Computed values

Cu2InS3 (space group Fdd2)
functional: r2SCAN
remark: metallic, and in good metals electrons carry most of the heat
bulk over shear modulus: 3.03
longitudinal sound speed: 4.88 km/s
transverse sound speed: 2.34 km/s
mean sound speed: 2.63 km/s
Debye temperature: 289 K
minimum lattice thermal conductivity: 0.73 W/(m K)

TiRhPtZn (space group I-4m2)
functional: r2SCAN
mean Bader charge (Ti): 1.58 e
mean Bader charge (Rh): -0.72 e
mean Bader charge (Pt): -1.22 e
mean Bader charge (Zn): 0.36 e

C12H8Br2MnN4 (space group Pnnm)
functional: r²SCAN+rVV10
mean electron mass: 3.60 electron masses

HfCuAl (space group P-6m2)
functional: r2SCAN
interband ε2 (0.5 eV): 3.5
interband ε2 (0.75 eV): 11
interband ε2 (1 eV): 46
interband ε2 (1.25 eV): 28
interband ε2 (1.5 eV): 20
interband ε2 (2 eV): 14

KMg4AsP2 (space group P4/mmm)
functional: r2SCAN
hole mass (in the ab plane): 1.2 m_e
hole mass (along c): 0.61 m_e

Sr2ZnSbO6 (space group R-3)
functional: r2SCAN
magnetisation: 0.092 T
spin polarisation at Fermi level: -92 %

Ti3CuC (space group Cmcm)
functional: r2SCAN
reflectance (450 nm): 40 %
reflectance (550 nm): 44 %
reflectance (633 nm): 50 %
reflectance (650 nm): 52 %

Ca2MgWO6 (space group P21/c)
functional: r2SCAN
energy above hull: 0.0 meV/atom
cohesive energy: 6.10 eV/atom
density: 5.52 g/cm³
formation energy with spin-orbit coupling: -3.008 eV/atom

Tl3Zn2MnF9 (space group P-3m1)
functional: r²SCAN+U shifted to the HSE06 gap
onset of direct absorption at 1 per μm: 5.22 eV
theoretical onset above band gap: 0.60 eV
onset of direct absorption at 10 per μm: 5.64 eV
direct absorption at 589 nm: 0.00 per μm
efficiency of an ideal solar cell 0.5 μm thick by direct absorption: 0.0 %

Fe2Al3Si3 (space group P21/c)
functional: r2SCAN
states at the Fermi level: 0.24 per eV per atom

cebaite-(Ce) (Ba3Ce2(CO3)5F2)
functional: HSE06
sizes of the largest moments within atomic spheres (Ce): 0.95 μB

ErGa (space group Cmcm)
functional: r2SCAN
volume: 23 Å³ per atom

Fe7Co (space group Pmmm)
functional: r2SCAN
interband ε2 (0.5 eV): 27
interband ε2 (0.75 eV): 18
interband ε2 (1 eV): 19
interband ε2 (1.25 eV): 21
interband ε2 (1.5 eV): 21
interband ε2 (2 eV): 18

CaMgAuAl (space group C2/m)
functional: r2SCAN
field gradient Vzz (Ca): 2.70 ×10²¹ V/m²
field gradient's asymmetry (Ca): 0.71
quadrupole coupling size (Ca): 2.67 MHz
highest NQR line (Ca): 0.541 MHz
field gradient Vzz (Mg): 1.42 ×10²¹ V/m²
field gradient's asymmetry (Mg): 0.68

PdAgSn4 (space group P4/mmm)
functional: r2SCAN
states at Fermi level with spin-orbit coupling: 0.38 per eV per atom

YInSn2 (space group I4/mmm)
functional: r2SCAN
states at Fermi level with spin-orbit coupling: 0.36 per eV per atom

CsRbCu2ZrSe4 (space group P2)
functional: r²SCAN+rVV10
electron density of states mass: 0.71 m_e
effective density of conduction states at 300 K: 1.5e+19 per cm³
distance to the next conduction band: 0.43 eV
hole mass: 2.4 m_e
hole density of states mass: 3.3 m_e
effective density of valence states at 300 K: 1.5e+20 per cm³

Sc3HfSb4 (space group Cmmm)
functional: r²SCAN+rVV10
shear modulus: 46.9 GPa
Young's modulus: 118 GPa
Poisson ratio: 0.26
density: 6.71 g/cm³
hydrostatic bulk modulus: 80.2 GPa
universal anisotropy index: 1.2

Y2RhIr4Ge3 (space group P-4m2)
functional: r2SCAN
states at Fermi level with spin-orbit coupling: 0.44 per eV per atom

Cs3RbCl4 (space group Cmmm)
functional: r²SCAN+rVV10
electron density of states mass: 0.42 m_e
effective density of conduction states at 300 K: 6.8e+18 per cm³
distance to the next conduction band: 0.39 eV
hole mass: 2.5 m_e
hole density of states mass: 12 m_e
effective density of valence states at 300 K: 1.1e+21 per cm³

Sr5Mg4Ag (space group P4/mmm)
functional: r2SCAN
states at the Fermi level per eV per atom of its element (Sr 4d): 1.05
states at the Fermi level per eV per atom of its element (Ag 4d): 0.026

Tl3NpO6 (space group Fm-3m)
functional: r²SCAN + SOC
valence spin splitting: 0.00 meV
valence spin splitting coefficient α: 0.00 eV Å
conduction spin splitting: 0.00 meV
conduction spin splitting coefficient α: 0.00 eV Å

Sc4Zr5 (space group I4/mmm)
functional: r2SCAN
mean Bader basin volume (Sc): 16.1 Å³
mean Bader basin volume (Zr): 30.0 Å³

ScW2Mo8 (space group C2/m)
functional: r2SCAN
field gradient Vzz (Sc): -0.30 ×10²¹ V/m²
field gradient's asymmetry (Sc): 0.11
quadrupole coupling size (Sc): 1.62 MHz
highest NQR line (Sc): 0.346 MHz
field gradient Vzz (W): 2.55 ×10²¹ V/m²
field gradient's asymmetry (W): 0.47